crystal; system; theory; shortest bond length O-Al [Å]; longest bond length O-Al [Å]; bond length O-C (to the adsorbate) [Å]
clean α-Al2O3(0001) surface; "surface O atom (bonded to 3 Al, and to C of the adsorbate; 0.1 Å below the adsorbate-free surface's top heavy atom) beside intact adsorbed CH2, coverage = 0.73/nm2"; r²SCAN+rVV10; 1.84; 1.96; 1.55